Calculated properties

The band of the O-H stretch of hydrogen-bonded OH bonded to Si (one mode per cell) at the reacting site after the step O-H* + Hf(NEtMe)4 → O-Hf(NEtMe)3* + HNEtMe on OH/H-terminated Si(100)-(2×1) (one of each per dimer, all OH on the same side of the dimer row) (cell area 1.2 nm²) was studied in rev-vdW-DF2 (remark: the product may have lower forms), where its harmonic wavenumber equals 2968 1/cm.

A loss peak (mostly the bend of OH bonded to Si; the higher in wavenumber of 2 such) in the infrared difference spectrum (after less before, reacting groups only, field normal to the surface, 20 cm-1 line width) of the step O-H* + O-Hf(C5H5)(NMe2)2* → (O)2Hf(C5H5)(NMe2)* + HNMe2 (earlier: HfCp(NMe2)3 binds at O-H and loses NMe2 as HNMe2) on SiO2 (amorphous, surface OH: 4.1 nm⁻²) (cell area 1.5 nm²) was studied in r2SCAN+rVV10 (remark: such values missed their lab check in r2SCAN+rVV10; one small patch, and a learned potential made the glass; the product may have lower forms), where its harmonic wavenumber equals 1154 1/cm.